Relaxed structures from a DFT study of S on C's site at the 30° Shockley partial in C (Fd-3m)

They can include metastable forms and reference structures, such as a clean host or a free molecule. Learned potentials proposed many of the starting structures, and made any amorphous part.

The defect in the dipole's cell (C575S, charge -1, net moment 1 μB), relaxed in r2SCAN:
576
Lattice="13.4648 -12.3769 0.6472 12.7765 12.3769 -0.4994 0 0 10.0687" pbc="T T T"
C 7.855 5.921 -0.178
C 10.811 3.854 -0.057
C 16.618 4.38 -0.068
C 12.255 5.911 -0.055
C 16.609 5.912 -0.082
C 9.327 6.434 -0.114
C 18.054 6.43 -0.124
C 9.339 7.988 -0.1
C 9.402 1.783 -0.022
C 13.772 1.8 0.017
C 10.846 2.311 -0.015
C 15.207 2.32 -0.003
C 15.178 3.86 -0.038
C 12.265 4.369 -0.043
C 13.71 6.423 -0.05
C 13.719 7.963 -0.038
C 10.816 8.493 -0.049
C 15.171 8.471 -0.045
C 10.858 10.04 -0.006
C 15.196 10.01 -0.011
C 12.335 10.55 0.024
C 8.117 -0.294 0.135
C 12.395 -0.263 0.089
C 9.508 0.237 0.079
C 13.826 0.255 0.072
C 8.143 -1.856 0.208
C 16.839 -1.789 0.176
C 18.371 -4.372 0.31
C 6.737 -3.945 0.314
C 6.736 -2.457 0.304
C 5.28 -4.431 0.376
C 19.834 -3.848 0.38
C 19.82 -2.288 0.357
C 3.855 -1.86 0.466
C 21.329 -1.85 0.546
C 3.891 -0.282 0.557
S 21.213 -0.108 0.574
C 2.512 0.251 0.619
C 2.635 1.816 0.738
C 25.892 -0.259 0.755
C 24.477 0.273 0.777
C 4.134 2.317 0.802
C 4.163 3.863 0.863
C 21.663 2.345 1.003
C 21.68 3.887 1.007
C 5.645 4.359 0.977
C 7.12 6.447 1.045
C 8.607 3.844 1.138
C 18.784 4.409 1.122
C 18.78 5.928 1.112
C 6.029 -0.438 1.201
C 7.184 1.745 1.155
C 20.197 1.896 1.186
C 8.639 2.296 1.188
C 17.366 2.339 1.221
C 13 3.855 1.227
C 17.346 3.876 1.181
C 10.069 4.368 1.178
C 14.446 4.371 1.218
C 10.06 5.916 1.165
C 14.436 5.908 1.206
C 11.525 6.428 1.196
C 15.884 6.422 1.187
C 11.537 7.974 1.211
C 15.889 7.954 1.194
C 13.001 8.482 1.229
C 14.568 -0.257 1.34
C 11.655 0.251 1.337
C 15.994 0.265 1.32
C 11.591 1.795 1.269
C 15.94 1.81 1.261
C 13.032 2.313 1.263
C 13.038 10.025 1.269
C 14.497 10.538 1.274
C 11.761 -10.538 1.373
C 13.215 -10.026 1.379
C 13.245 -8.484 1.426
C 14.705 -7.975 1.444
C 13.232 -3.861 1.444
C 13.197 -2.32 1.412
C 10.287 -1.817 1.421
C 14.638 -1.802 1.405
C 10.226 -0.273 1.363
C 18.803 -0.213 1.388
C 7.348 0.202 1.352
C 10.352 -7.97 1.467
C 10.353 -6.435 1.48
C 14.713 -6.431 1.465
C 11.801 -5.917 1.46
C 16.175 -5.921 1.498
C 11.787 -4.378 1.453
C 16.163 -4.375 1.49
C 8.886 -3.886 1.498
C 17.622 -3.854 1.531
C 8.861 -2.348 1.466
C 17.584 -2.31 1.489
C 19.031 -1.76 1.527
C 19.117 -6.452 1.62
C 7.456 -5.941 1.562
C 7.451 -4.421 1.558
C 6.011 -1.911 1.55
C 20.589 -4.365 1.686
C 4.558 -3.917 1.657
C 4.575 -2.394 1.671
C 20.038 0.441 1.721
C 22.075 -3.862 1.792
C 22.105 -2.307 1.84
C 4.743 0.213 1.792
C 23.601 -1.8 1.9
C 1.792 -0.27 1.858
C 0.377 0.26 1.891
C 23.727 -0.232 2.021
C 4.869 1.765 2.057
C 22.388 0.368 2.177
C 22.401 1.873 2.226
C 6.388 2.248 2.303
C 6.386 3.824 2.286
C 20.956 4.417 2.296
C 7.856 5.92 2.34
C 19.477 2.467 2.411
C 19.491 3.944 2.374
C 7.859 4.356 2.357
C 16.618 4.382 2.45
C 16.609 5.914 2.435
C 9.326 6.434 2.404
C 18.055 6.431 2.393
C 9.336 7.99 2.418
C 9.393 1.782 2.498
C 13.772 1.8 2.535
C 18.066 1.853 2.495
C 10.843 2.308 2.503
C 15.205 2.32 2.516
C 10.81 3.852 2.461
C 15.177 3.86 2.479
C 12.264 4.369 2.474
C 12.254 5.911 2.461
C 13.71 6.423 2.467
C 13.721 7.964 2.478
C 10.813 8.495 2.466
C 15.176 8.473 2.471
C 10.848 10.042 2.51
C 15.209 10.015 2.503
C 12.328 10.55 2.542
C 13.921 -10.549 2.624
C 12.4 -0.262 2.606
C 16.684 -0.246 2.622
C 9.469 0.239 2.609
C 13.829 0.256 2.59
C 18.051 0.278 2.589
C 11.058 -10.001 2.669
C 15.392 -10.035 2.651
C 11.077 -8.473 2.706
C 15.427 -8.492 2.704
C 12.525 -7.964 2.697
C 12.53 -6.427 2.714
C 13.982 -5.915 2.719
C 9.617 -4.391 2.743
C 13.968 -4.375 2.713
C 11.056 -3.868 2.712
C 15.419 -3.861 2.727
C 11.024 -2.328 2.681
C 15.379 -2.32 2.691
C 8.12 -1.837 2.729
C 12.458 -1.807 2.659
C 16.818 -1.794 2.703
C 8.026 -0.302 2.663
C 16.901 -7.988 2.754
C 8.183 -6.443 2.796
C 16.911 -6.437 2.775
C 9.627 -5.923 2.753
C 18.382 -5.924 2.842
C 18.377 -4.361 2.828
C 6.717 -3.902 2.834
C 6.703 -2.356 2.825
C 5.277 -4.421 2.893
C 19.853 -3.828 2.896
C 19.846 -2.253 2.874
C 3.89 -1.86 2.98
C 21.389 -1.756 3.088
C 3.997 -0.302 3.061
C 2.56 0.246 3.117
C 20.215 0.448 3.24
C 2.647 1.811 3.249
C 25.881 -0.26 3.28
C 21.574 -0.193 3.316
C 24.463 0.27 3.31
C 4.139 2.31 3.314
C 4.167 3.861 3.377
C 21.672 2.412 3.507
C 21.683 3.921 3.529
C 5.647 4.359 3.493
C 20.235 1.924 3.586
C 18.778 5.935 3.639
C 7.12 6.449 3.561
C 7.163 1.737 3.681
C 8.632 2.289 3.707
C 17.355 2.344 3.747
C 8.603 3.841 3.656
C 13 3.855 3.744
C 17.341 3.882 3.707
C 10.068 4.365 3.695
C 14.446 4.371 3.736
C 18.779 4.421 3.652
C 10.06 5.914 3.68
C 14.435 5.908 3.723
C 11.525 6.427 3.711
C 15.883 6.421 3.705
C 11.538 7.972 3.725
C 15.888 7.952 3.712
C 13.003 8.481 3.744
C 18.921 -0.205 3.817
C 11.658 0.251 3.847
C 11.592 1.795 3.785
C 15.931 1.812 3.789
C 13.032 2.314 3.78
C 13.041 10.023 3.781
C 14.501 10.537 3.786
C 11.755 -10.539 3.897
C 13.212 -10.026 3.9
C 13.243 -8.483 3.944
C 13.195 -2.32 3.932
C 10.289 -1.817 3.932
C 14.633 -1.802 3.928
C 10.233 -0.272 3.871
C 14.557 -0.257 3.873
C 7.274 0.2 3.937
C 15.974 0.264 3.856
C 10.353 -7.955 3.987
C 14.705 -7.973 3.962
C 10.355 -6.427 3.998
C 14.714 -6.43 3.983
C 11.801 -5.913 3.978
C 16.177 -5.918 4.015
C 11.787 -4.377 3.971
C 16.166 -4.37 4.007
C 8.887 -3.885 4.009
C 13.232 -3.861 3.962
C 17.63 -3.847 4.047
C 8.863 -2.348 3.978
C 17.596 -2.297 4.003
C 19.065 -1.741 4.031
C 19.119 -6.451 4.136
C 7.455 -5.938 4.073
C 7.451 -4.419 4.065
C 20.592 -4.359 4.202
C 4.554 -3.921 4.18
C 4.566 -2.401 4.207
C 5.987 -1.908 4.16
C 22.073 -3.859 4.308
C 22.102 -2.304 4.36
C 23.602 -1.809 4.427
C 1.806 -0.272 4.362
C 4.667 0.219 4.374
C 0.389 0.258 4.393
C 5.976 -0.435 4.523
C 23.699 -0.246 4.552
C 22.252 0.302 4.619
C 4.849 1.775 4.585
C 22.357 1.86 4.716
C 6.381 2.259 4.823
C 6.384 3.828 4.803
C 20.959 4.421 4.815
C 19.527 2.365 4.901
C 19.514 3.903 4.883
C 7.858 4.357 4.873
C 7.856 5.921 4.855
C 9.327 6.433 4.918
C 18.053 6.434 4.913
C 9.34 7.985 4.931
C 9.402 1.783 5.012
C 18.107 1.835 4.995
C 10.846 2.31 5.019
C 15.202 2.322 5.036
C 10.811 3.853 4.978
C 15.175 3.862 4.998
C 12.265 4.369 4.991
C 16.615 4.385 4.969
C 12.255 5.911 4.978
C 16.607 5.915 4.954
C 13.71 6.422 4.984
C 13.72 7.961 4.995
C 10.818 8.489 4.981
C 15.172 8.47 4.988
C 10.86 10.031 5.025
C 15.198 10.009 5.021
C 13.927 -10.55 5.136
C 12.392 -0.262 5.127
C 16.75 -0.244 5.116
C 9.508 0.236 5.113
C 13.82 0.256 5.111
C 18.188 0.295 5.07
C 13.768 1.801 5.055
C 12.337 10.546 5.053
C 11.041 -10.018 5.184
C 15.397 -10.037 5.165
C 11.068 -8.478 5.224
C 15.43 -8.493 5.218
C 12.522 -7.968 5.214
C 12.529 -6.428 5.231
C 13.983 -5.915 5.236
C 13.97 -4.374 5.23
C 11.054 -3.866 5.23
C 15.423 -3.857 5.243
C 11.021 -2.327 5.199
C 15.386 -2.314 5.207
C 8.143 -1.856 5.242
C 12.454 -1.806 5.178
C 16.835 -1.787 5.215
C 8.118 -0.294 5.169
C 16.903 -7.989 5.27
C 8.18 -6.435 5.317
C 16.913 -6.436 5.291
C 9.626 -5.919 5.271
C 9.615 -4.387 5.262
C 18.379 -4.359 5.344
C 6.736 -3.943 5.348
C 6.737 -2.457 5.338
C 18.383 -5.924 5.358
C 5.28 -4.429 5.412
C 19.852 -3.827 5.412
C 19.849 -2.25 5.396
C 3.856 -1.861 5.499
C 21.376 -1.766 5.621
C 3.895 -0.282 5.588
C 2.519 0.25 5.648
C 25.895 -0.263 5.779
C 24.476 0.265 5.808
C 2.639 1.816 5.77
C 4.136 2.317 5.835
C 21.508 -0.212 5.872
C 4.165 3.864 5.896
C 21.671 2.392 6.025
C 21.683 3.913 6.045
C 5.646 4.36 6.011
C 18.78 5.932 6.15
C 7.121 6.447 6.076
C 6.03 -0.438 6.235
C 7.185 1.745 6.189
C 20.23 1.908 6.16
C 8.639 2.295 6.222
C 8.607 3.844 6.172
C 17.348 3.879 6.217
C 10.069 4.366 6.212
C 18.785 4.413 6.158
C 10.061 5.914 6.197
C 14.436 5.909 6.241
C 11.526 6.426 6.229
C 15.884 6.423 6.223
C 11.54 7.969 6.243
C 15.889 7.954 6.229
C 11.59 1.795 6.305
C 15.944 1.812 6.297
C 13.031 2.314 6.299
C 17.372 2.342 6.254
C 13 3.856 6.262
C 14.446 4.372 6.254
C 13.004 8.479 6.262
C 13.043 10.021 6.3
C 14.502 10.536 6.305
C 11.76 -10.542 6.406
C 13.217 -10.028 6.411
C 13.197 -2.319 6.447
C 14.639 -1.801 6.441
C 10.226 -0.273 6.399
C 14.571 -0.256 6.379
C 18.889 -0.203 6.364
C 7.349 0.202 6.387
C 11.654 0.251 6.374
C 16 0.266 6.357
C 13.245 -8.485 6.459
C 10.353 -7.959 6.504
C 14.706 -7.974 6.478
C 10.355 -6.428 6.515
C 14.715 -6.43 6.499
C 11.802 -5.914 6.495
C 16.178 -5.918 6.532
C 11.788 -4.377 6.488
C 16.167 -4.37 6.523
C 8.886 -3.884 6.533
C 13.233 -3.86 6.479
C 8.861 -2.347 6.501
C 17.597 -2.299 6.52
C 10.287 -1.817 6.456
C 20.219 0.436 6.483
C 7.455 -5.936 6.599
C 7.45 -4.418 6.594
C 17.63 -3.847 6.563
C 6.011 -1.91 6.585
C 19.056 -1.747 6.552
C 19.119 -6.45 6.653
C 20.595 -4.363 6.717
C 4.558 -3.917 6.693
C 4.575 -2.394 6.705
C 22.081 -3.87 6.821
C 4.744 0.213 6.825
C 22.116 -2.326 6.87
C 23.623 -1.821 6.934
C 1.803 -0.271 6.883
C 0.396 0.257 6.912
C 23.764 -0.257 7.038
C 22.374 0.276 7.074
C 4.87 1.765 7.091
C 22.399 1.853 7.213
C 6.388 2.248 7.337
C 6.386 3.824 7.319
C 20.961 4.421 7.331
C 19.511 2.443 7.417
C 19.504 3.931 7.402
C 7.859 4.356 7.39
C 7.856 5.92 7.372
C 9.328 6.431 7.436
C 18.057 6.43 7.43
C 9.341 7.981 7.449
C 9.393 1.782 7.532
C 18.098 1.846 7.512
C 10.843 2.308 7.538
C 15.211 2.32 7.55
C 10.81 3.853 7.495
C 15.18 3.86 7.514
C 12.264 4.369 7.509
C 16.621 4.381 7.484
C 12.255 5.911 7.496
C 16.61 5.913 7.47
C 13.711 6.423 7.502
C 13.722 7.964 7.513
C 10.819 8.486 7.499
C 15.176 8.474 7.506
C 10.862 10.027 7.543
C 15.21 10.015 7.537
C 12.402 -0.262 7.641
C 16.729 -0.242 7.638
C 9.468 0.239 7.644
C 13.833 0.256 7.624
C 18.126 0.289 7.585
C 13.775 1.801 7.57
C 12.34 10.544 7.57
C 13.931 -10.55 7.653
C 11.061 -10.017 7.693
C 15.397 -10.035 7.682
C 11.076 -8.477 7.738
C 15.43 -8.492 7.736
C 12.526 -7.967 7.73
C 12.53 -6.427 7.748
C 13.97 -4.373 7.746
C 11.056 -3.867 7.747
C 11.024 -2.327 7.716
C 15.387 -2.315 7.723
C 12.458 -1.806 7.694
C 16.833 -1.788 7.732
C 8.025 -0.302 7.697
C 16.903 -7.988 7.788
C 8.184 -6.44 7.833
C 16.913 -6.436 7.808
C 9.629 -5.92 7.788
C 13.984 -5.915 7.753
C 9.617 -4.389 7.779
C 15.424 -3.857 7.76
C 8.12 -1.837 7.764
C 18.383 -5.923 7.875
C 5.277 -4.421 7.93
C 18.38 -4.36 7.859
C 6.717 -3.901 7.87
C 19.857 -3.83 7.926
C 6.703 -2.356 7.86
C 19.861 -2.259 7.905
C 3.89 -1.86 8.015
C 21.412 -1.78 8.113
C 3.998 -0.302 8.096
C 2.562 0.246 8.15
C 20.3 0.414 8.216
C 25.913 -0.263 8.29
C 21.646 -0.227 8.274
C 24.521 0.261 8.313
C 2.649 1.811 8.282
C 4.14 2.309 8.348
C 4.167 3.861 8.411
C 21.695 2.388 8.521
C 5.646 4.358 8.526
C 20.271 1.882 8.595
C 21.692 3.908 8.556
C 7.12 6.446 8.594
C 7.162 1.738 8.716
C 8.631 2.29 8.742
C 8.603 3.842 8.691
C 17.35 3.875 8.738
C 10.068 4.366 8.73
C 18.788 4.405 8.684
C 10.06 5.915 8.716
C 18.782 5.927 8.672
C 11.525 6.427 8.748
C 15.883 6.421 8.74
C 15.888 7.952 8.748
C 18.986 -0.211 8.818
C 11.592 1.796 8.819
C 15.945 1.81 8.816
C 13.034 2.314 8.814
C 17.374 2.338 8.774
C 13.001 3.855 8.778
C 14.447 4.371 8.77
C 14.436 5.908 8.758
C 11.539 7.971 8.762
C 13.004 8.481 8.78
C 13.043 10.024 8.817
C 14.502 10.538 8.821
C 11.778 -10.544 8.919
C 13.223 -10.025 8.927
C 10.233 -0.272 8.905
C 14.571 -0.257 8.9
C 11.659 0.251 8.881
C 16 0.264 8.879
C 13.248 -8.483 8.976
C 10.357 -7.96 9.019
C 14.707 -7.973 8.995
C 10.356 -6.429 9.032
C 14.715 -6.429 9.016
C 11.803 -5.914 9.012
C 16.178 -5.918 9.048
C 11.788 -4.377 9.005
C 16.168 -4.37 9.04
C 8.887 -3.886 9.044
C 13.233 -3.86 8.996
C 8.863 -2.348 9.012
C 13.198 -2.319 8.964
C 17.604 -2.296 9.031
C 10.289 -1.817 8.967
C 14.639 -1.801 8.959
C 7.272 0.2 8.971
C 7.457 -5.941 9.108
C 7.451 -4.421 9.1
C 17.632 -3.848 9.079
C 19.08 -1.75 9.061
C 19.117 -6.453 9.17
C 20.589 -4.366 9.236
C 4.554 -3.921 9.215
C 4.565 -2.401 9.242
C 5.986 -1.907 9.195
C 22.078 -3.871 9.338
C 22.106 -2.327 9.381
C 1.806 -0.271 9.397
C 4.664 0.219 9.41
C 0.392 0.259 9.427
C 23.624 -1.817 9.453
C 23.793 -0.258 9.533
C 22.461 0.293 9.459
C 5.974 -0.435 9.559
C 4.848 1.775 9.62
C 22.421 1.834 9.702
C 6.383 3.828 9.838
C 20.963 4.402 9.847
C 6.38 2.259 9.858
C 19.535 2.33 9.946
C 19.522 3.882 9.917
C 7.858 4.357 9.908
C 18.114 1.825 10.028
C 16.76 -0.246 10.141
C 18.206 0.295 10.102
C 13.929 -10.55 10.17
C 11.066 -10.015 10.204
C 15.396 -10.037 10.199
C 12.526 -7.966 10.247
C 11.022 -2.327 10.233
C 15.388 -2.314 10.238
C 12.456 -1.807 10.211
C 11.077 -8.479 10.253
C 15.429 -8.494 10.253
C 16.901 -7.991 10.304
C 8.182 -6.445 10.349
C 12.53 -6.428 10.265
C 16.91 -6.44 10.325
C 9.627 -5.924 10.305
C 13.984 -5.915 10.27
C 9.615 -4.39 10.296
C 13.971 -4.373 10.263
C 11.054 -3.868 10.264
C 15.424 -3.858 10.277
C 18.378 -5.929 10.392
